Calculated properties

When unstrained LaB6 (Pm-3m) is measured, the bulk modulus is 163.2 GPa (single crystal, 300 K, derived from measured elastic constants, sound velocity). LaB6 in Pm-3m (fixed CaB6 cell) was studied in GGA-PBE, where its bulk elastic modulus equals 177 GPa.
Within LDA, InSn4 in Ccce is found to have an enthalpy of formation of 0.06 eV atom⁻¹.
Within SevenNet-0 (machine-learned potential), La4CuGaO8 in C2/m is found to have an average volume per atom of 14.3 Å³/atom.
Within GGA-PBEsol, Hf2SiN4 in Imma is found to have a conduction-band effective mass of 0.34 m0.
Within rev-vdW-DF2, Ge2SbGaSe5 in P3m1 (remark: doubtful: the gap is so narrow that the bands may be crossed or inverted) is found to have a calculated E_g (direct) of 0.394 eV.
ordered Ge1.5Si1.5N4 in Imm2 (ε_biax = -1.5% in the (001) plane) was studied in GGA-PBEsol (remark: doubtful), where its energy relative to the unstrained structure equals 7.100 meV atom⁻¹.
RuAl3 in R-3m was studied in r²SCAN, where its mass density equals 5.026 g/cc, its average distance from each atom to its closest neighbor equals 2.608 angstrom, its length of lattice vector a equals 2.873 angstrom, its unit-cell edge length c equals 25.25 angstrom and its average Ru-site bond length (6 nearest neighbors) equals 2.535 angstrom.
Within GGA-PBEsol, ordered Cd0.25Zn0.75S in Pm (ε_biax = -0.8% in the (100) plane) is found to have a static dielectric constant ε_0 of 9.0.
ScAl5N6 in R32 was studied in LDA (remark: doubtful: it includes the strain energy of another functional's geometry), where its enthalpy of formation equals -1.73 eV atom⁻¹.
rock-salt InN in Fm-3m ((001)-plane biaxial strain: -2.25%, cell clamped out of plane) was studied in GGA-PBEsol, where its lowest zone-centre optic mode frequency (negative when imaginary) equals 259.9 cm^-1.
ordered Ge0.375Si0.625 in Amm2 (ε_biax = +1.5% in the (001) plane) was studied in r²SCAN, where its maximum distance from Ge to its first-shell neighbors equals 2.421 angstrom and its out-of-plane strain ε_⊥ for the (001) orientation equals -1.085 %.
ScBiO4 in I-4 was studied in SevenNet-l3i5+D3(BJ) (machine-learned potential), where its enthalpy of formation equals -1.60 eV atom⁻¹.
W2Mo2Ge3Si5 in Pm was studied in SCAN, where its density of states within about 0.4 eV of the Fermi energy equals 0.122 states/eV per atom.
WSeTe in P-3m1 was studied in PBE+D3(BJ), where its calculated E_g equals 0.54 eV.
In2GaAlSe6 in Cm was studied in GGA-PBE, where its enthalpy of formation equals -0.63 eV atom⁻¹.
Within MACE-MPA-0 (machine-learned potential), InSc3O6 in R-3 is found to have a c44 of 77.30 GPa.
RuPtCu2Al8 in C222 (ε_biax = -1.5% in the (001) plane) was studied in r²SCAN, where its average volume per atom equals 14.9 Å³/atom.
Within PET-MAD-S 1.6 (machine-learned potential), Pb3C2Ge in P21 is found to have a lowest zone-centre optic mode frequency (negative when imaginary) of 37.12 cm^-1.
TiRuO3 in R3c was studied in SevenNet-l3i5 (machine-learned potential), where its enthalpy of formation equals -1.89 eV atom⁻¹.
B19 MoIr (-2% [010] uniaxial strain) was studied in r²SCAN, where its maximum distance from Mo to its first-shell neighbors equals 2.793 angstrom and its mean transverse strain ε_trans equals 0.413 %.
Within HSE06@PBE, KHAs2O6 in P21/c is found to have a calculated E_g of 4.57 eV.
Within GGA-PBE, Zr2InS3 in P-3m1 is found to have a density of states within about 0.2 eV of the Fermi energy of 0.477 states/eV per atom.
Mg2SSe in P4/mmm (+1.5% uniaxial strain along [110], other dimensions held) was studied in r²SCAN, where its conduction-band effective mass equals 0.32 m0.
Experiment gives Ir (Fm-3m) a density of 22.55 g/cm³ (299 K, X-ray) and a = 3.83 Å (fcc, 298 K). Within GGA-PBEsol, fcc Ir in Fm-3m is found to have a mass density of 22.67 g/cc, an average distance from each atom to its closest neighbor of 2.710 angstrom, a length of lattice vector a of 3.833 angstrom and an average Ir-site bond length (12 nearest neighbors) of 2.710 angstrom.